{"formula": "TlSrBr3", "sg": "Cmcm", "xc": "r2SCAN+rVV10", "density [g/cm³]": 5.10, "energy above competing phases [meV/atom]": 31, "cohesive energy [eV/atom]": 3.57}
{"formula": "LaPaO4", "sg": "P4/mmm, tetragonal", "xc": "r2SCAN+rVV10", "net moment [μB/atom]": 0.0}